Calculated properties

| Formula | Space group | System | Theory | Remark | Result |
|---|---|---|---|---|---|
| BN | F-43m | interstitial B (B_{i}), charge 0, C2v symmetry, local vibrational mode: the highest of 3, mainly a stretch of N-B | RPBE at r²SCAN's lattice | - | ω_harm 1765 cm⁻¹ |
| unsupported 6-cation-layer slab model of the rutile (P42/mnm) TiO2 (110) surface | - | 2×1 cell, bare, doped with 2 N for O and 1 O vacancy per 38 Å² cell, dopants in the middle layers | LDA on r²SCAN+rVV10 geometries | not checked against measurements | solution energy with NH3 consumed and H2O released 2.820 eV per N; magnitude of the dopant-induced change in the vacuum potential step across the slab 0.19 eV |